compound & symmetry & case & method & remark & ΔH$_f$ [eV per atom] \\
\hline
SrLa$_2$Cu$_6$ & P6/mmm & - & AM05 & doubtful: it includes the strain energy of another functional's geometry & -0.03 \\
ScAgTe$_2$ & R3m & - & mBEEF & doubtful: it includes the strain energy of another functional's geometry & -0.94 \\
Sc6Zn6SnSi2 & C2/m & - & PBEsol & - & -0.48 \\
W$_5$Ag$_2$ & C2/m & - & r2SCAN & - & 0.36 \\
Sn$_2$TiS$_4$TeSe & Cm & - & rVV10 & - & -0.61 \\
Ir$_3$Rh$_5$Sn$_4$ & Pm & - & HSE06 & - & -0.38 \\
U$_2$O$_2$Te & I4/mmm & - & r2SCAN & doubtful: it includes the strain energy of another functional's geometry & -2.65 \\
IrRh3Al12 & Imm2 & - & PBEsol & - & -0.64 \\
Li$_2$BaSrSb$_2$ & P$\bar{3}$m1 & - & HSE06 & - & -1.10 \\
Rb$_2$TeCl$_4$I$_2$ & I4/m & - & r2SCAN & - & -1.32 \\
Cr$_3$Ni$_3$C$_2$N$_2$ & Cm & - & AM05 & doubtful: it includes the strain energy of another functional's geometry & -0.02 \\
Ti$_4$Hf$_2$Ir$_4$Co$_2$Al$_3$Ga & Fmm2 & - & OFR2 & doubtful: it includes the strain energy of another functional's geometry & -0.66 \\
SrRhZnIn & R3m & - & PBEsol & - & -0.34 \\
V$_2$Pt$_3$Zn & P4/mmm & - & BEEF-vdW & doubtful: it includes the strain energy of another functional's geometry & -0.52 \\
Ba2La2Si3Ge & Cm & - & r2SCAN & - & -0.70 \\
NaLi$_2$AgI$_4$ & Aem2 & - & HSE06 & - & -1.19 \\
Ti$_3$Se$_3$S$_2$Te & Cm & - & r2SCAN+D3(BJ) & - & -1.32 \\
HfZr$_2$S$_3$Se$_3$ & R3 & atomically thin sheet, layer number N = 1 & PET-OMAD-S+D3(BJ) (machine-learned potential) & - & -1.34 \\
AgInS2 & Pmn21 & - & HSE06 & doubtful: it includes the strain energy of another functional's geometry & -0.47 \\
YRuIrSi$_2$ & I$\bar{4}$m2 & - & MACE-MPA-0 (machine-learned potential) & - & -1.03 \\
Ni$_7$Al$_3$ & C2/m & - & optPBE-vdW & doubtful: it includes the strain energy of another functional's geometry & -0.47 \\
Nb$_5$CoRu$_5$Pt & Imm2 & - & PBEsol & - & -0.24 \\
Lu$_8$O$_8$H$_5$F$_3$ & R3m & - & r2SCAN & - & -3.08 \\
Sr$_2$AgPdNi$_8$ & P$\bar{6}$m2 & - & MACE-MPA-0 (machine-learned potential) & - & -0.02 \\